First-principles data

Crystal  System  Method  Remark  Decadic logarithm of the kinetic constant in 1/s from the starting configuration of the reaction path at 100 °C  Decadic logarithm of the kinetic constant in 1/s from the starting configuration of the reaction path at 200 °C  Decadic logarithm of the kinetic constant in 1/s from the starting configuration of the reaction path at 300 °C  Decadic logarithm of the kinetic constant in 1/s from the starting configuration of the reaction path at 400 °C
α-cristobalite SiO2(101) with 4.9 single silanols per nm²  reaction O-V(NMe2)3* → O-VH(NMe2)2* + MeN=CH2 (β-hydride elimination; following O-H* + V(NMe2)4 → O-V(NMe2)3* + HNMe2; the grafted V is bonded to one O of the surface), 1.63 nm² cell  transition-state theory on r2SCAN+rVV10  not checked against measurements; the products lie above the transition state; the reference surface isn't in its lowest form  -16.0  -10.0  -6.0  -3.2